Simulation summary

Compound; System; Method; Remark; Bond distance R(Ge–H) [Å]; d_min(Ge–Si) [Å]; Largest bond length d(Ge–Si) [Å]; r(Ge_surf–C_ads) [Å]
OH/H-terminated Si0.5Ge0.5(100) (OH on Si and H on Ge of each dimer, alternating sides along the row); "surface Ge atom (bonded to H and 2 Si, and to C of the adsorbate; 1.4 Å below the adsorbate-free surface's top heavy atom) beside reacted C2H4 (inserted into a surface Ge-Si bond), coverage = 0.82/nm2"; r2SCAN+rVV10; "one random arrangement of the alloy; other products may be lower"; 1.55; 2.38; 2.41; 1.98